Formula & Space group & Theory & Effective electron mass in the a direction [m_0] & Electron effective mass along the b axis [m_0] \\
\hline
monoclinic C4H16Mn2N2O14P2 & No. 14 & r²SCAN+U+rVV10 & 4.1 & 24 \\